compound & space group & theory & me* at 6° from b [m₀] & effective electron mass at 9° to the a* axis [m₀] & electron effective mass along a direction 7° from the reciprocal axis c* [m₀] \\
\hline
HgSiSe₃ & P-1 & r²SCAN+rVV10 & 0.58 & 2.3 & 3.0 \\